First-principles data

1. methylated amorphous SiO2 (a model of SiOCH), with 2.8 Si-CH3 and 1.4 OH per nm², reaction OH* + Si(nBu)(OH)3 → C4H11O3Si* + H2O (Si(nBu)(OH)3 = butyltrihydroxysilane), 1.45 nm² cell: r2SCAN+rVV10 (remark: one patch of a glass that a learned potential made; the slab may have a lower form) d_Si-O (new bond, product state) 1.60 angstrom